DFT results

compound & space group & case & method & remark & result \\
\hline
CuAuF5 & C2/c & Li substituting for Cu, 1 in 4 & rVV10 & doubtful & total magnetization of the cell 2 μB \\
hexagonal LaZn$_{3}$N$_{3}$ (lanthanum zinc nitride) & P6$_{3}$/mmc & substitutional Ga on the Zn site (4-fold site), site fraction 1/18 & r2SCAN & doubtful & total magnetization of the cell 0.250 μB; maximum local spin moment 0.034 μB \\
rhombohedral In$_{6}$WO$_{12}$ (indium tungsten oxide) & R$\bar{3}$ & substitutional N on the O site (4-fold site), doped with 8.33% nitrogen & r2SCAN & - & total magnetization of the cell 1 μB \\
trigonal RbCdIrCl$_{6}$ (rubidium cadmium iridium chloride) & P312 & neutral Cl vacancy, supercell of 27 atoms & N12 & - & total magnetization of the cell 1 μB; maximum local spin moment 0.684 μB \\